| Formula | Space group | Case | Theory | Remark | Result |
|---|---|---|---|---|---|
| tetragonal AgLi5Y4La2 | #139 | - | PBEsol | - | mean atomic volume 25.3 Å³/atom |
| MgSc2Ir | P4/mmm | - | rev-vdW-DF2 | - | average DOS within approximately ±0.2 eV of the Fermi level 0.644 states/eV per atom |
| tetragonal strontium orthostannate | #138 | Pb replacing Sn, site fraction 1/4 | r2SCAN | - | ΔE_sub 3.03 eV |
| (110) cubic CuAu surface | #221 | 8.6 Å thin film | r²SCAN+SOC | - | workfunction 5.00 eV |
| Sr2AuIn3 | Cm | (010) surface, 9.7 Å film | r2SCAN | - | average DOS within approximately ±0.2 eV of the Fermi level 0.535 states/eV per atom |
| Hf2Mn3Ga | P63/mmc | - | SevenNet-l3i5 (machine-learned potential) | - | ΔE_f -0.33 eV per atom |
| Y4PtGa12 | Im-3m | Si substituting for Ga (12-fold site), 1 in 24 | PET-MAD-S 1.6 (machine-learned potential) | - | ΔE_sub 0.48 eV |
| Rb2RhF6 | P-3m1 | (11-20) surface, 11.8 Å film | r²SCAN+D3(BJ) | doubtful: it includes the strain energy of another functional's geometry | E_surf 0.44 J m⁻² |
| (110) tetragonal AlZn3Zr4 surface | #123 | 4.3 Å thin film | LDA | doubtful: it includes the strain energy of another functional's geometry | E_surf 1.92 J m⁻² |
| trigonal Ni5Pd2Co7 | #156 | Al replacing Co (site 6 of 7), with 14.3% aluminum | r2SCAN | - | average DOS within approximately ±0.4 eV of the Fermi level 1.020 states/eV per atom; degree of spin polarisation around E_F -69.06 %; total magnetization of the cell 14.29 μ_B; max. atomic spin moment m_s 1.894 μ_B |
| Ca4Ag4Te4I3Cl | Cm | - | rev-vdW-DF2 | doubtful: the cell and its end members may not have kept one structure | enthalpy of mixing ΔH_mix from the R-3m end members CaAgTeI and CaAgTeCl 7.560 meV atom⁻¹ |
| Zr2Ti2CN3 | R3m | (11-20) surface, 6.3 Å film | PBEsol | - | average DOS within approximately ±0.2 eV of the Fermi level 0.423 states/eV per atom |